Compound & Space group & Theory & ΔH$_{f}$ [eV atom⁻¹] \\
\hline
monoclinic Cs$_{2}$NiSe$_{4}$ & C2/m & r2SCAN+rVV10 & -0.83 \\
tetragonal HoOI & P4/nmm & r2SCAN+rVV10 & -3.09 \\
trigonal VSi$_{2}$O$_{2}$N$_{2}$ & P$\bar{3}$m1 & r2SCAN+rVV10 & -1.95 \\
rhombohedral GaCrF$_{6}$ & R$\bar{3}$ & r2SCAN+U & -2.98 \\